Computed values

- C8H24Cl2AuN4O8 (space group P-1): PBEsol+D3(BJ) (remark: doubtful: the cells may be in different spin or electronic states, so their differences needn't come from the stated change) computed band gap E_g 0.00 eV
- MnMoP2 (space group P63/mmc, #194): PET-OMat-S (machine-learned potential) ΔH_f -0.60 eV/atom
- InCuFe2Se4 (space group I-42m, #121): OFR2 DOS near E_F (about ±0.2 eV) 0.580 states/eV per atom, maximum spin magnetic moment on a single atom 3.001 μ_B
- RuPt2PdSi4 (space group Pm, #6): SevenNet-l3i5 (machine-learned potential) (remark: without LO-TO splitting) ω_max(Γ) 374 cm^-1
- ordered ZrSe2.5S0.5 (space group Pm, #6): GFN1-xTB (tight binding) (remark: doubtful: the gap is so narrow that the bands may be inverted) electron effective mass 0.17 m₀
- Ba2Mg2SiGe (space group Pmc21, #26): B3LYP reflectivity at 589 nm 46.83 %, 589 nm refractive index 4.744, extinction coefficient κ (λ = 589 nm) 1.641, 193 nm refractive index 0.966, extinction coefficient κ (λ = 193 nm) 2.025
- Cs2UO4 (space group I4/mmm, #139), (001)-plane biaxial strain: +1.5%: PBEsol energy relative to the unstrained structure 4.071 meV per atom, average of the two in-plane principal stresses (tension taken as positive) 2.107 GPa
- ilmenite-type CuVO3 (space group R-3, #148), under uniaxial strain of +3% in the [0001] direction: HSE06 computed direct gap E_g,dir 1.525 eV
- CS2 (space group P42/mnm, #136), at 2 GPa: HISS computed direct gap E_g,dir 3.851 eV
- V3FeCo4 (space group I4/mmm, #139), at 2.5 GPa: PBEsol (remark: doubtful) spin polarisation in the vicinity of the Fermi level -3.78 %
- CaScCuS3 (space group Cmcm): r2SCAN V/N 19.0 A^3/atom
- LaYbSe2S (space group Cmc21, #36): TASK (remark: 4f levels left out) computed band gap E_g 1.61 eV
- La2FeRu2Ni (space group C2/m, #12): PBEsol DOS near E_F (about ±0.2 eV) 1.025 states/eV per atom, spin polarisation in the vicinity of the Fermi level -23.96 %, maximum spin magnetic moment on a single atom 2.289 μ_B
- C8H26In2N4 (space group P-1): HSE06+D3 V/N 9.0 A^3/atom
- WCo4Pt (space group F-43m, #216): MACE-MPA-0 (machine-learned potential) K_0 266 GPa
- SrPbPCl (space group Pmm2, #25): rVV10 (remark: doubtful) electron effective mass 0.73 m₀